Simulation summary

At the HISS level, the NH-decorated oxygen vacancy close to the a-SiO2/a-InGaZnO4 interface in model 2 (1.3 Å from interface 2 on the amorphous InGaZnO4 side) (remark: one site in one model; the glass itself may hold the carrier; the passivant doesn't stay bonded at the defect; the defect moves or rebonds away from this site; includes a wider rearrangement of the stack; an unsure charge correction; the same calculation in HSE06 missed its lab check) shows a (+5/0) charge transition level above the VBM of amorphous InGaZnO4 of 2.68 eV.
At the r2SCAN meta-GGA level, C on O's site with added H near the interface of amorphous Al2O3 on amorphous InGaZnO4 (2.8 Å into the amorphous InGaZnO4 from interface 1) (remark: one site in one model; a metastable level in HSE06; the glass itself may hold the carrier; includes a wider rearrangement of the stack; an unsure charge correction; its depth differs with its charge; the same calculation in HSE06 missed its lab check) shows a (+4/+3) charge transition level above the VBM of amorphous InGaZnO4 of 0.98 eV.